LiSc<sub>2</sub>Pt (space group Fm-3m) was studied in LDA, where its density of states within about 0.2 eV of the Fermi level equals 0.739 states/eV per atom and its mean Fermi velocity equals 2.297 10⁵ m/s.
GaAl<sub>2</sub>As<sub>3</sub> (space group Immm) was studied in SevenNet-l3i5 (machine-learned potential), where its shear modulus (Hill average) equals 27.14 GPa, its Young's modulus (Hill average) equals 72.84 GPa and its Poisson's ratio (Hill average) equals 0.342.
The (100) surface of CeAgSb<sub>2</sub> (space group P4/nmm) (4.4 Å film) was studied in r²SCAN, where its work function equals 4.22 eV.
Within SevenNet-l3i5 (machine-learned potential), NiPtAg<sub>6</sub>Cu<sub>8</sub> (space group Pm) is found to have a bulk modulus of 124 GPa.
InAlO<sub>3</sub> (space group R3c) was studied in PBEsol, where its lowest optical phonon at the zone centre (negative if imaginary) equals 144.8 cm⁻¹ and its mean electronic relative permittivity equals 4.213.
Within LDA, the (110) surface of InP (10.5 Å film) is found to have a calculated band gap of 0.90 eV. Experimentally, bulk InP (zincblende, F-43m) has a band gap of 1.42 eV (direct).
The (010) surface of Pt2AgCu4Al3 (space group Cm) (8.4 Å film) was studied in r²SCAN, where its work function equals 4.63 eV.
The (100) surface of ZrGeO<sub>4</sub> (space group I-4m2) (5.8 Å film) was studied in HSE06@PBE, where its electron affinity equals 3.54 eV.
Within PBE, a neutral Hf vacancy (next to 1 S and 5 Se) in a sheet of HfSSe (27-atom cell) (remark: doubtful) is found to have an ionization energy of 6.17 eV.
A (100) surface slab of TaMo (about 10 Å thick, with W for the outermost Ta) was studied in LDA (VWN) (remark: doubtful), where its net moment equals 0.00 μB/atom.
Within BLYP, a neutral native P interstitial (P<sub>i</sub>) in GaAlNP (space group P3m1) (under +0.8% of biaxial strain in the (0001) plane, 32-atom cell, from the pure elements) (remark: doubtful: it includes the strain energy of another functional's geometry) is found to have a defect formation energy of 3.20 eV.
Within PBE, Na<sub>4</sub>MgTe<sub>2</sub>Cl<sub>2</sub> (space group I4/mmm) is found to have a volume of 26.4 Å³/atom.
Within LDA, the (110) surface of MoPt2-type VNi<sub>2</sub> (10.3 Å film) is found to have a work function of 4.82 eV.
The (11-20) surface of InGaP<sub>2</sub> (space group P3m1) (6.1 Å film) was studied in HSE06@PBE, where its electron affinity equals 4.19 eV.
Within PBE, La<sub>2</sub>TaSbO<sub>8</sub> (space group Cm) (remark: doubtful: it includes the strain energy of another functional's geometry) is found to have an energy of formation of -2.80 eV/atom.
Within PET-OMAD-S (machine-learned potential), In<sub>5</sub>Sb<sub>3</sub> (space group I4/mmm) is found to have a volume of 26.1 Å³/atom.